Computed values

| Crystal | Case | Method | Remark | r‡(H–Cl) for the reacting atoms [Å] | r‡(Mo–O) for the reacting atoms [Å] | d(O–H)_TS, shortest of 3 reacting pairs [Å] | Longest of the 3 reacting O–H distances at the transition state [Å] | r‡(Mo–Cl) for the reacting atoms [Å] |
|---|---|---|---|---|---|---|---|---|
| amorphous SiO2 with 4.1 OH per nm² | reaction O-H* + MoCl5 → O-MoCl4* + HCl at a full inhibitor layer of bis(dimethylamino)dimethylsilane (bound by SiMe2(NMe2)2 + H* → SiC4H12N* + C2H7N; 2.1 per nm²), 1.45 nm² cell | r²SCAN+rVV10 | one patch of a glass that a learned potential made; the slab has a lower form | 1.50 | 1.99 | 1.01 | 1.53 | 2.61 |